Calculated properties

| Crystal | Space group | Case | Theory | Remark | Result |
|---|---|---|---|---|---|
| InGaZnO4 (amorphous, low density, 5.24 g/cm³) | - | Ga atom (neighbours O at 1.82, 1.84 and 1.86 Å; nearest metal Zn at 3.13 Å; 1.84 Å from the defect) with the most spin in its sphere at an O vacancy (charge +1; the missing O was bonded to 1 Ga and 2 Zn; nearest metals Ga at 1.8 Å, Zn at 2.0 Å, Zn at 2.2 Å, Zn at 3.0 Å and Ga at 3.6 Å) | r2SCAN | not checked against measurements; a learned potential made the glass; this method's Ga and In couplings were 30 to 70% too small in two measured radicals; the isotropic part lacks core polarization; this form is never the stable one in HSE06 | isotropic component of the ⁶⁹Ga hyperfine coupling tensor 1346 MHz; smallest-magnitude principal component of the ⁶⁹Ga HFC tensor 1289 MHz; ⁶⁹Ga hyperfine principal value (intermediate in magnitude) 1292 MHz; gallium-69 principal hyperfine parameter A of largest magnitude 1457 MHz |
| SF6 adsorbed on TiN(111) with a full monolayer of O at the next N lattice sites and 1/3 ML H bonded to the O | - | associative (non-dissociative) adsorption at 1.08 nm⁻² | r2SCAN+rVV10 | an idealized termination; at best metastable, as a reacted form is lower in r2SCAN+rVV10 | closest-contact distance between adsorbate F and surface H atoms not bonded to each other 2.48 angstrom; largest adsorption-induced change in S-F bond length -0.001 angstrom |
| Si42C10O64 model of amorphous silicon oxycarbide containing 9 at.% carbon and no hydrogen | - | one CH4 molecule, saddle-point configuration at one model cell's migration bottleneck, inside a ring containing 10 Si, 1 C and 9 O, centre 2.34 Å from the nearest atom of the guest-free glass, minimum guest–host distance 2.04 Å (H–O) | r2SCAN+rVV10 | the glass is a bond-switching model | net molecular charge (Bader) 0.03 e; greatest distance between bonded atoms of the molecule 1.088 angstrom; largest single-atom displacement of the glass network 0.30 angstrom; glass-network distortion energy ΔE_dist 0.47 eV |
| fluorinated monoclinic ZrO2(-111), with 18.0 F per nm² | - | reaction Zr* + 4 F* + 4 SiH4(g) → Zr vacancy + ZrH4(g) + 4 SiH3F(g) at a top Zr atom (originally bonded to already come out onto the surface, 6.4 Å from its site, and has 6 F), in a rebuilt form of the surface, 1.33 nm² cell | rev-vdW-DF2//r2SCAN+rVV10 | r2SCAN+rVV10 missed its lab check on which materials etch; the surface has many rebuilt forms, and lower ones may exist; the surface is metastable, as it has a lower form | overall reaction energy per removed atom 7.17 eV |
| polar orthorhombic (Pca21) HfO2 with Sm on 18.8% of the cation sites and compensating vacancies on 4.69% of the O sites | - | fully relaxed (zero stress), one Hf26Sm6O61 SQS realization, single ferroelectric domain, Voigt axes 1 ∥ long lattice vector and 3 ∥ P counted from fluorite | LDA | not checked against measurements; the polar phase is strongly distorted | elastic modulus C11 369 GPa; elastic modulus C22 399 GPa; elastic modulus C33 389 GPa; elastic modulus C23 147 GPa; elastic modulus C13 135 GPa; elastic modulus C12 145 GPa |
| CSL Σ=3 asymmetric tilt boundary in fcc Rh, with (44-5) of one grain facing (-2-27) of the other and a common [1-10] tilt axis | - | - | LAK + Landauer transport | the same calculation in r2SCAN missed its lab check | resistance–area product (RA) 0.398 fΩ m²; average reflection probability R for electrons incident from the (44-5) grain 46.4 %; average reflection probability R for electrons incident from the (-2-27) grain 49.6 %; Landauer conductance per unit cross-sectional area 1.204 ×10¹⁵ S/m² |
| CH2CCH* → CH2* + CHC* step on the Si-terminated IrSi(011) surface, indexed with b < a < c | - | - | rev-vdW-DF2 | not checked against measurements | ΔE of reaction with adsorbates at infinite separation 0.44 eV |
| second transition state for cleavage of the Ge–Si bond in the SiGe cluster model Ge(GeH3)(SiH3)(OH)-SiH3 by HF2⁻ in water | - | 3 further explicit waters, etchant at 1 mol/L, direct path with no adduct; at this point: 3 H transfers | ωB97M-V/SMD//B3LYP-D4 | - | intrinsic atomic orbital partial charge on the central germanium atom 0.89 e; IAO charge on the leaving Si -0.03 e |
| gas-phase dissociation AlMe(OMe)2⁻ → Al(OMe)2 + CH3⁻ | - | - | ωB97M-V//ωB97X-D3(BJ) | not checked against measurements; the ion is at best metastable | energy of dissociation at 0 K 3.50 eV |
| TaC(100)-supported Mo_5 cluster (bare support) | - | unreacted adsorbed state | RPBE | the same calculation in r2SCAN+rVV10 missed its lab check | energy of the heaped or upright form less the flat-lying form -0.34 eV |
| Sr(Zr) substitutional point defect at the 180° domain wall with (010) wall plane in FE orthorhombic Pca2_1 ZrO2 | - | Pbca-like wall, tetragonal mode reversed, polar layers in registry, charge state -2, defect at (0, 0, 0) in the nonpolar parent cell, one defect per 54 Å² of wall, wall motion with O passing through the cation plane | r2SCAN+rVV10 | not checked against measurements | barrier to domain-wall motion in the defect-free reference, same wall area 0.656 eV |
| C2H2 adsorbate on the Al/Co-terminated CoAl(110) facet | - | - | rev-vdW-DF2 | - | minimum adsorbate–surface C–Co distance 2.03 angstrom; minimum adsorbate–surface C–Al distance 2.07 angstrom; d(C–H) in the adsorbate 1.10 angstrom; r(C–C) within the adsorbate 1.38 angstrom |
| Ga-doped tetragonal (P42/nmc) ZrO2 with Ga on 6.25% of cation sites and compensating vacancies on 1.56% of O sites | - | lattice-matched to the polar phase's (001) plane under -2% biaxial strain, own minimum-energy orientation, cation disorder from a single Zr30Ga2O63 SQS | LDA | not checked against measurements | average high-frequency dielectric constant ε∞ 5.51 |
| α-cristobalite SiO2(101) with 4.9 ≡Si-OH per nm² (one OH per surface Si bearing it) | - | etch step (*NH)3SiF + H(g) → (*NH)2SiHF + *NH• (H• breaking the Si-N back bond, from the Si side; NH in place of three of the site's O neighbours), 1.63 nm² slab cell | rev-vdW-DF2//r2SCAN+rVV10 | not checked against measurements | initial-state adsorption energy E_ads (negative values indicate binding) -0.08 eV; reaction energy from the separated reactants to the product, at the best site found 0.91 eV |
| wurtzite CdS | P63mc | interstitial Si | r2SCAN+rVV10 | - | Bader charge of the Si atom in charge state +2 1.08 e; Bader charge of the Si atom in charge state +1 0.94 e; Bader charge of the Si atom in charge state 0 0.62 e |
| Al adatom on free-standing monolayer InSe | - | - | rev-vdW-DF2 | - | lowest-energy charge state for a mid-gap Fermi level 1 e |